Computed values

Task: estimate the DFT (LDA) result for Pb3Cd2S5 (I4/mmm) (remark: doubtful: the gap is so narrow that the bands may be crossed or inverted).
Answer: theoretical minimum direct energy gap 0.391 eV

Q: What does EAM (force field) give for Co3 Ni2 Pd3 Pt2 (P4mm)?
A: The cell volume per atom is 12.9 Å³ per atom.

Task: estimate the GAM result for Mg1 Ni2 O5 (Cmcm) (alternating spin-up and spin-down (110) planes).
Answer: average DOS within approximately ±0.4 eV of the Fermi level 0.470 states/eV per atom and max. atomic spin moment ms 1.013 Bohr magnetons

Task: estimate the DFT-HSE06 result for higher manganese silicide Mn₄Si₇ (uniaxial strain ∥ [001]: -1.6%) (remark: doubtful).
Answer: mh* (harmonic average over directions) 1.871 mₑ